First-principles data

r2SCAN run on magnesium tungsten carbide (Mg5WC4) (Pmmn), (011) slab finished: valence band maximum below the vacuum level = 3.74 eV
r2SCAN run on calcium nickel oxide (CaNi2O4) (P2_1/m), (12-2) slab finished: valence band maximum below the vacuum level = 4.36 eV
r2SCAN run on actinium bismuth oxide (Ac2BiO2) (Cmce), (312) slab finished: valence band maximum below the vacuum level = 3.02 eV
r2SCAN run on paraelectric TaLiO3(01-18) finished: valence band maximum below the vacuum level = 6.73 eV
r²SCAN+rVV10 run on titanium rhenium oxide (TiReO4) (P2/c), (110) slab finished: valence band maximum below the vacuum level = 5.52 eV
r2SCAN run on In2LiAsS2(001) (I-4m2) finished: valence band maximum below the vacuum level = 4.78 eV
r²SCAN+rVV10 run on potassium vanadium chloride (KVCl6) (I-4), (100) slab finished: valence band maximum below the vacuum level = 7.46 eV
r2SCAN run on ordered Ge0.5Si0.5(001) (P2_1) finished: valence band maximum below the vacuum level = 5.03 eV
r²SCAN+U run on TiMnGeO5(101) (Pnnm) finished: valence band maximum below the vacuum level = 4.83 eV
r2SCAN run on ScRhB2O6(10-14) (R-3) finished: valence band maximum below the vacuum level = 6.13 eV
r2SCAN run on MgBeMn2Ga3AlMo3O16 (P3m1), (11-20) surface finished: valence band maximum below the vacuum level = 4.98 eV
r2SCAN run on NaAsTe2 (I41md), (100) surface finished: valence band maximum below the vacuum level = 4.93 eV